According to G0W0 from r²SCAN (with r²SCAN's spin-orbit coupling added), NaLi2TaO4 (C2/c) has a theoretical minimum direct band gap (G0W0+SOC) of 7.32 eV and a theoretical difference between the direct and fundamental band gaps (G0W0+SOC) of 0.01 eV.

At the r²SCAN+rVV10 level, Ag₂HgSnTe₄ (P4̄2m) shows an atomic volume of 33.3 Å³/atom.